DFT results

BiLiTe₂ [Fdd2, orthorhombic] / r2SCAN+D4 / magnetic moment per atom: 0.00 μB/atom
Na2SrHgSb2 [P21/m] / r2SCAN+rVV10 / magnetic moment per atom: 0.00 μB/atom
CsB₆ [Pm3̄m, cubic] / r²SCAN / magnetic moment per atom: 0.00 μB/atom
BiAsTeSe2 [R3m] / rev-vdW-DF2 / magnetic moment per atom: 0.00 μB/atom
RhLiH₂ [P4/mmm, tetragonal] / r²SCAN / magnetic moment per atom: 0.00 μB/atom
LaC2 [Pa-3] / r²SCAN / magnetic moment per atom: 0.00 μB/atom
WVP₂ [P6₃/mmc, hexagonal] / r²SCAN / magnetic moment per atom: 0.00 μB/atom
AlTlCs₂F₆ [Fm3̄m, cubic] / r²SCAN / magnetic moment per atom: 0.00 μB/atom
B2 potassium fluoride / r²SCAN / magnetic moment per atom: 0.00 μB/atom
antimony trifluoride [Imm2, orthorhombic] / HSE06+D3 / magnetic moment per atom: 0.00 μB/atom
Ti2O3(OH)2·2H2O [Fmm2] / r2SCAN+rVV10 / magnetic moment per atom: 0.00 μB/atom
GaInLi [Pnma, orthorhombic] / r²SCAN / magnetic moment per atom: 0.00 μB/atom
Na3HO [R-3m] / rev-vdW-DF2 / magnetic moment per atom: 0.00 μB/atom
Ir₂RuNi [I4/mmm, tetragonal] / GGA-PBEsol / magnetic moment per atom: 0.00 μB/atom
Cu₄Te₄I [Immm, orthorhombic] / r2SCAN+rVV10 / magnetic moment per atom: 0.00 μB/atom
post-perovskite calcium titanate [Cmcm, orthorhombic] / HSE / magnetic moment per atom: 0.00 μB/atom
CoSeBr [Pmmn, orthorhombic] / r2SCAN+rVV10 (remark: the magnetic order is undecided) / magnetic moment per atom: 0.01 μB/atom
CsAu2Zn [R-3m] / r2SCAN+rVV10 / magnetic moment per atom: 0.00 μB/atom
SnAgSb₃Te₃ [R3m, rhombohedral] / r2SCAN+rVV10 / magnetic moment per atom: 0.00 μB/atom
WNbLiO₆ [P3, trigonal] / r²SCAN / magnetic moment per atom: 0.00 μB/atom
BiO(HCO₂) [P2₁/m, monoclinic] / r²SCAN / magnetic moment per atom: 0.00 μB/atom
cadmium diphosphide [Pna2₁, orthorhombic] / HSE06+D3 / magnetic moment per atom: 0.00 μB/atom
Ru₃NiLi₂Si₂ [R3m, rhombohedral] / r²SCAN (remark: the magnetic order is undecided) / magnetic moment per atom: 0.09 μB/atom
Y₄SiAs₂Br [I4/mmm, tetragonal] / r²SCAN / magnetic moment per atom: 0.00 μB/atom
CrB-type vanadium monoboride / r²SCAN / magnetic moment per atom: 0.00 μB/atom
NaPt2S3 [R-3m] / r2SCAN+rVV10 / magnetic moment per atom: 0.00 μB/atom
K2LiNbO4 [P21] / r²SCAN / magnetic moment per atom: 0.00 μB/atom
ZnBaRaN₂ [P4/mmm, tetragonal] / r2SCAN+rVV10 / magnetic moment per atom: 0.00 μB/atom
Ag₅PS₄Cl₂ [Amm2, orthorhombic] / r²SCAN / magnetic moment per atom: 0.00 μB/atom
Hg4B4O8·H2O [C2] / r²SCAN / magnetic moment per atom: 0.00 μB/atom
Sr₃Hf₃O₁₂B₂ [P6̄2m, hexagonal] / r²SCAN / magnetic moment per atom: 0.00 μB/atom
ReYC₂ [P6₃/mmc, hexagonal] / r²SCAN / magnetic moment per atom: 0.00 μB/atom